Simulation summary

Crystal	Symmetry	Case	Method	Strain along the (0001) plane normal [%]
A7 elemental antimony	-	+1% (0001) biaxial strain	GGA-PBEsol	-1.022
ordered SnSe0.2Te0.8	R-3m	+0.5% (0001) biaxial strain	GGA-PBEsol	-0.512
As2 Mn2 Sr1	P-3m1	+0.8% (0001) biaxial strain	GGA-PBE	-0.407
wurtzite boron monoarsenide	P63mc	-1% (0001) biaxial strain	GGA-PBE	0.138
Cd2SSe	R3m	+1% biaxial strain in the (0001) plane	GGA-PBE	-0.828
titanium monoaluminide	P-6m2	-3% (0001) biaxial strain	GGA-PBEsol	1.527
I1 In2 P1	P3m1	+0.8% (0001) biaxial strain	PBE+D3(BJ)	-0.546
WNbS3Te	P3m1	+1.6% biaxial strain in the (0001) plane	PBE+D3(BJ)	-1.288